Computed values

crystal  system  functional  remark  ΔE‡ relative to the separated reactants [eV]  ΔE‡ shift of the TS level by the inhibitor (inhibited − uninhibited, best site on each) [eV]
clean TiN(100) surface  reaction Mo(C6H6)2 → C12H11Mo* + H* (by C-H scission, on the surface's metal atoms) at a full inhibitor layer of butanethiol (bound by BuSH → C4H9S* + ½ H2; 5.6 per nm²), 1.78 nm² cell  r2SCAN+rVV10  not checked against measurements; a structure isn't fully relaxed; from a constrained structure, not a true saddle; the inhibitors move aside, over an unknown barrier; the reference layer relaxed to a lower form  6.65  6.32